DFT results

DFT (LDA) gives a sheet of MgSn5O6 (space group Pm) (1 layer) an electron effective mass of 0.93 electron masses.
DFT-r2SCAN gives AlInO$_3$ (space group Cm, #8) an electron effective mass of 0.29 electron masses.
DFT-PBEsol predicts that AsIn$_3$P$_2$ (space group Cc, #9) (remark: doubtful: the gap is so narrow that the bands may be inverted) has an electron effective mass of 0.02 electron masses.
DFT-PBEsol gives Cu4BrCl3 (space group P-43m) an electron effective mass of 0.18 electron masses.
DFT-PBEsol predicts that N$_2$OSiTi (space group Cc, #9) (remark: doubtful) has an electron effective mass of 3.80 electron masses.
DFT-PBE predicts that Na2TaNbO6 (space group Fm-3m) (remark: doubtful) has an electron effective mass of 0.41 electron masses.
DFT-PBEsol gives Al$_2$GaInO$_6$ (space group Cm, #8) an electron effective mass of 0.29 electron masses.
r²SCAN+D3(BJ) gives MoS$_2$Se$_2$W (space group Cm, #8) an electron effective mass of 0.57 electron masses.
DFT (LDA) gives Al$_3$InMg$_3$O$_{12}$Sc$_2$ (space group Cm, #8) an electron effective mass of 0.41 electron masses.
PBE+D3(BJ) gives a two-dimensional (2D) nanosheet of InSe (space group R3m, #160) (1 layer) an electron effective mass of 0.18 electron masses.
r²SCAN+D3(BJ) gives Cd$_2$SeTe$_3$Zn$_2$ (space group R3m, #160) an electron effective mass of 0.10 electron masses.
DFT-PBEsol gives YScTa2O8 (space group P2) (remark: doubtful) an electron effective mass of 1.71 electron masses.
rev-vdW-DF2 predicts that a two-dimensional (2D) nanosheet of Ge$_2$Sb$_4$Se$_3$Te$_5$ (space group Cm, #8) (1 layer) has an electron effective mass of 0.11 electron masses.
DFT-PBE predicts that GeMg$_2$N$_4$Sn (space group Pc, #7) has an electron effective mass of 0.19 electron masses.
PBE+D3(BJ)+U predicts that a two-dimensional (2D) nanosheet of O$_4$Sn$_3$Zn (space group I4mm, #107) (3 layers) has an electron effective mass of 1.07 electron masses.
DFT-PBEsol predicts that BrCl$_2$CsSr (space group P4mm, #99) has an electron effective mass of 0.40 electron masses.
PBE+D3(BJ) predicts that Cd3TeSSe (space group Cm) has an electron effective mass of 0.07 electron masses.
PBE+D3(BJ) predicts that Ge$_2$S$_3$Se (space group Cm, #8) has an electron effective mass of 0.56 electron masses.
DFT-PBEsol gives Ge$_2$HfN$_8$Si$_3$ (space group Pm, #6) an electron effective mass of 0.58 electron masses.
rev-vdW-DF2 gives Ge$_7$SSe$_5$SnTe$_2$ (space group Pm, #6) an electron effective mass of 0.23 electron masses.
rev-vdW-DF2 predicts that Sn2P2IBr (space group Cm) has an electron effective mass of 0.36 electron masses.
PBE+D3(BJ) predicts that GeS$_2$Se$_4$Sn$_2$ (space group Cm, #8) (remark: doubtful: the gap is so narrow that the bands may be inverted) has an electron effective mass of 0.28 electron masses.
DFT-r2SCAN predicts that MgCdSi2As4 (space group I-4) has an electron effective mass of 0.23 electron masses.
PBE+D4 predicts that Al2AsSb (space group Pmn21) has an electron effective mass of 0.36 electron masses.